First-principles data

Pd solute atom at the Σ3 (111) symmetric tilt grain boundary about [1-10] in fcc Cu, substitutional solute on the Cu sublattice at the boundary plane, 0.66 nm²/solute; r2SCAN meta-GGA (remark: this method missed its lab check); impurity segregation energy with respect to the substitutional position in bulk Cu (negative = attractive) 0.01 eV
Si solute at the Cu(111)∥bcc-Ta(110) CSL interface, area per solute 0.78 nm², surface cell ratio 14:10, relative rotation 10.2°, residual Ta strain 3.1% / -2.7%; GGA-PBEsol (remark: not checked against measurements; an idealized interface, with no sites tried inside the Ta); minimum segregation energy over all sites, relative to a substitutional site in bulk Cu (negative if bound) -0.33 eV